Formula & Case & Theory & Remark & Energy of segregation from the same kind of site in bulk CoSi$_2$ to the most stable site (negative if bound) [eV] \\
\hline
P-for-Si substitution at the Σ9 (221)[1$\bar{1}$0] STGB of fluorite-structured CoSi$_2$ & solute coverage 0.79 atoms/nm² & DFT-r2SCAN & not checked against measurements & -0.34 \\